DFT results

GdVO4 in #13, lattice fixed to that of GdTaO4 | HSE12s (remark: doubtful) | effective mass of electrons 2.21 m₀